Simulation summary

When MnV2O4 (#227) is calculated with rev-vdW-DF2, the isotropic shear modulus is 43.0 GPa, the isotropic Young's modulus is 119 GPa, the isotropic Poisson's ratio is 0.384, the elastic constant C11 is 226 GPa, the elastic constant C12 is 144 GPa and the elastic constant C13 is 144 GPa.
We ran revPBE+D3 on cubic BaTiO3 and found that its isotropic shear modulus is 112 GPa, its isotropic Young's modulus is 275 GPa, its isotropic Poisson's ratio is 0.225, its elastic constant C11 is 297 GPa, its elastic constant C12 is 101 GPa and its elastic constant C13 is 101 GPa. In experiments on it, the Young's modulus is 120 GPa (cubic, ceramic, above Tc), the C11 is 214 GPa (cubic) and the C12 is 140 GPa (cubic). In experiments on BaTiO3 (tetragonal, P4mm), the shear modulus is 67 GPa (293 K, polycrystal average from single-crystal data) and the Poisson's ratio is 0.332 (293 K, polycrystal average from single-crystal data).
We ran r2SCAN+rVV10 on ZnAl2O4 spinel (#227) and found that its isotropic shear modulus is 110 GPa, its isotropic Young's modulus is 282 GPa, its isotropic Poisson's ratio is 0.283, its elastic constant C11 is 309 GPa, its elastic constant C12 is 170 GPa and its elastic constant C13 is 170 GPa. Experimentally, it has a shear modulus of 95.1 GPa (gahnite, Voigt-Reuss-Hill average, Brillouin scattering), a Young's modulus of 242 GPa (spinel, ceramic, fully dense), a C11 of 295 GPa (spinel, single crystal, 298 K, Brillouin scattering) and a C12 of 163 GPa (spinel, single crystal, 298 K, Brillouin scattering).
We ran r2SCAN0 on monazite EuPO4 and found that its isotropic shear modulus is 66.6 GPa, its isotropic Young's modulus is 171 GPa, its isotropic Poisson's ratio is 0.287, its elastic constant C11 is 272 GPa, its elastic constant C12 is 75.9 GPa and its elastic constant C13 is 85.6 GPa. In the lab, it shows a shear modulus of 63 GPa (monazite) and a Young's modulus of 158 GPa (monazite).